tetragonal Mo2Ag2NiAl3 [P4mm] / GGA-PBEsol / lowest optical phonon at the zone centre (negative if imaginary): 100.4 cm⁻¹
cubic GeSe (germanium selenide) [F-43m] / PET-MAD-S 1.6 (machine-learned potential) (remark: doubtful: it includes the strain energy of another functional's geometry) / energy of formation: 0.11 eV per atom [measured: GeSe (Pnma): formation enthalpy = -50.3 kJ/mol, or -0.261 eV/atom (298.15 K, fluorine combustion calorimetry)]
Bi2MoO6 [Aea2] / GGA-PBEsol / theoretical smallest direct gap: 1.847 eV
Ti2CuAl2 [R3m], +1% uniaxial strain along [0001] / GGA-PBEsol / volume: 15.5 Å³ per atom
TiFePd2 [I4/mmm] / HSE06 hybrid DFT / energy of formation: -0.59 eV per atom
cubic Tm3PbB [Pm-3m] / GGA-PBEsol / net moment: 0.95 μB per atom
GeSn8C [R3m] / r2SCAN meta-GGA / lattice constant a: 4.379 Å / lattice constant c: 54.48 Å / density: 5.694 g/cm³ / mean distance to the nearest neighbour: 2.602 Å / shortest distance from C to its first shell of neighbours: 2.191 Å / longest distance from C to its first shell of neighbours: 2.191 Å
monoclinic Cd8Cu [C2/m] / GGA-PBEsol / mean distance from the Cd site to its 12 nearest neighbours: 3.100 Å
PbHg5Se6 [C2/m] / BEEF-vdW / volume: 27.5 Å³ per atom
vacancy-ordered double perovskite Rb2SeBr6, pressurized to 2 GPa / PBEsol+D3 (remark: doubtful) / hole mass (harmonic mean over directions): 0.924 m_e
BiTe [Fm-3m] / r2SCAN meta-GGA / density of states within about 0.4 eV of the Fermi level: 0.756 states/eV per atom
Sc3AlGaN5 [Imm2] / rMS-RPBEl / energy of formation: -1.19 eV per atom